| Crystal | Space group | Theory | E_f [eV atom⁻¹] |
|---|---|---|---|
| Li2YSbSe4 | P2/m | PET-OMAD-S (machine-learned potential) | -1.18 |
| LiSbTe2 | No. 99 | DFT-PBEsol | -0.41 |